DFT results

Q: What does PBEsol give for a cluster of 6 W atoms on adsorbate-free Si(100) in the p(2×2) buckled-dimer reconstruction (lowest-energy structure found, unreacted with the surface) (remark: the same calculation in r2SCAN+rVV10 missed its lab check; an atom lies within the surface; rests on an intact structure that is metastable against reacting with the surface)?
A: The energy per atom relative to the bulk metal is 1.62 eV, the binding energy per atom against free atoms (positive if bound) is 7.53 eV, the energy to split into adsorbed clusters of 4 and 2 atoms is 2.09 eV and the energy to split into adsorbed clusters of 3 and 3 atoms is 2.53 eV.